{"formula": "thermal ALD of Mo on Mo(110) from Mo(CH2CHCH2)4, then O2, then CH3OH", "case": "doses: 10 Pa for 2 s then 100 Pa for 10 s then 100 Pa for 10 s, with 5 s purges", "xc": "a mean-field microkinetic model on optB88-vdW//rev-vdW-DF2 (worse than guessing on published processes)", "remark": "this model missed its lab check; the precursor already loosens a ligand as it lands; the model has no sink for the precursor's carbon, so any that stays limits growth; saturation is unsure, as dense layers rebuild the surface; no growth of Mo; that may be false, as this functional puts deposition too far uphill", "net Mo GPC at 400 °C [atoms/nm²]": 0.14}